{"compound": "a shorted capacitor of wurtzite Al0.67Sc0.33N (0001) between Pt(111) electrodes", "system": "8 cation planes thick, ordered alloy with zigzag chains of the rarer cation, fcc Pt strained to fit the film, abrupt single-domain model, with Ga in place of all the outermost cations at its top interface, polarized away from the top interface, at the interface that the polarization points toward", "method": "r2SCAN+rVV10", "remark": "not checked against measurements", "number of contacts per unit area between film Al and electrode Pt atoms [per nm²]": 7.2, "closest Al(film)···Pt(electrode) contact [angstrom]": 2.52, "average length of interfacial contacts between Al atoms of the film and Pt atoms of the electrode [angstrom]": 2.53, "number of contacts per unit area between film Sc and electrode Pt atoms [per nm²]": 14.5, "closest Sc(film)···Pt(electrode) contact [angstrom]": 2.71, "average length of interfacial contacts between Sc atoms of the film and Pt atoms of the electrode [angstrom]": 3.12}